When Ti3Sn3Os2O16 (space group Pmm2) is calculated with r²SCAN+rVV10, the net magnetization is 0.00 μ_B/atom.
We ran HSEsol on In23NbSb8S48 (space group Pm) and found that its V/N is 22.9 Å3/atom.
When the Pb12HgZr11O36(010) surface (space group P1) is calculated with r²SCAN (remark: may be polar), the specific surface energy is 0.84 J/m2.
We ran r²SCAN on Pd2ZnSi (space group P21) and found that its density is 9.05 g/cm^3, its energy relative to competing phases is 18 meV atom⁻¹, its energy of cohesion is 4.11 eV per atom and its total DOS at the Fermi energy is 0.22 per eV per atom.